| compound | space group | system | method | result |
|---|---|---|---|---|
| Sc2InAlO6 | R3 | 77% unlike-species pairs, R3 ordering | DFT (PBE) | E_f -2.9 eV/atom |
| Ta6GeSi | Pm-3 | +1% (001) biaxial strain | r2SCAN meta-GGA | volume per atom 17 Å³ per atom |